AM05 gives BaAuSn (P-6m2) a DOS within ~0.2 eV of E<sub>F</sub> of 0.507 states/eV per atom and a ⟨v<sub>F</sub>⟩ of 4.832 10⁵ m/s. DFT-PBEsol predicts that InZrSi<sub>2</sub> (No. 123) (remark: without LO-TO splitting) has an ω<sub>max</sub>(Γ) of 249 cm^-1. DFT-HSE06 predicts that PbPt<sub>4</sub> (No. 87) has a calculated band gap of 0.00 eV. DFT-r2SCAN gives Zn<sub>3</sub>MgS<sub>2</sub>Se<sub>2</sub> (No. 38) a V/N of 21.9 Å3/atom. DFT-r2SCAN predicts that TiRb<sub>2</sub>Br<sub>4</sub>Cl<sub>2</sub> (No. 139) (remark: doubtful) has a hole eff. mass (directional harmonic avg.) of 1.122 m_e. HSE06+D3(BJ) predicts that Au<sub>3</sub>SF<sub>2</sub> (No. 71) (under uniaxial strain of +0.8% in the [100] direction) has a calculated band gap of 0.00 eV. DFT-HSE06 predicts that AlAuCa (No. 129) has an E<sub>form</sub> of -0.66 eV per atom. r²SCAN+rVV10 predicts that NiCo<sub>3</sub>Rh<sub>2</sub> (No. 12) has a total magnetic moment per atom of 1.38 μ_B/atom. DFT (LDA) predicts that ordered Sn<sub>0.3</sub>Si<sub>0.7</sub> (No. 160) (remark: doubtful: it includes the strain energy of another functional's geometry) has an E<sub>form</sub> of 0.12 eV per atom. DFT-r2SCAN predicts that GaZnAsS (No. 160) (+1.5% (0001) biaxial strain) has a (0001) out-of-plane strain of -0.728 %. DFT-r2SCAN gives Ta<sub>5</sub>Si (No. 166) (remark: doubtful: the cells may differ in a second way, such as a distortion that only some of them made, so their differences needn't come from the stated change) a lowest q = 0 optical phonon frequency ν<sub>opt</sub> (minus sign if imaginary) of -61.47 cm^-1. DFT-PBEsol gives ZnCa<sub>2</sub>PAs (No. 36) a compression modulus of 56 GPa.